DFT results

compound, space group, system, functional, remark, emission width at 300 K (hole capture at charge 0) [eV]
monoclinic RhZnF5, No. 15, In dopant on a Zn site (In_Zn), r2SCAN with HSE06 band edges, further charges may be stable, 0.56